{"formula": "brucite H2MgO2", "xc": "r2SCAN+rVV10", "length of lattice vector a [Å]": 3.134, "c [Å]": 4.611, "theoretical density [g/cm³]": 2.469, "⟨dNN⟩ [Å]": 1.186, "average spacing between adjacent layers [Å]": 4.611, "experiment": "a = 3.147, c = 4.769 Å (brucite), density 2.36 g/cm³ (brucite)"}